Simulation summary

Ba(SCN)2 (barium thiocyanate) (No. 15); r²SCAN; elastic constant C44 11.0 GPa; elastic constant C55 7.6 GPa; elastic constant C66 16.2 GPa; elastic constant C15 7.0 GPa; elastic constant C25 4.4 GPa; elastic constant C35 6.2 GPa